DFT results

Crystal, Space group, Functional, mh* (harmonic average over directions) [m0], Arithmetic mean of the Voigt and Reuss shear moduli [GPa], Aggregate Young's modulus Y (VRH) [GPa], C11 [GPa], C12 [GPa]
Bi₂CN₂O₂, No. 194, GAM, 1.711, 23.24, 64.08, 121.8, 58.22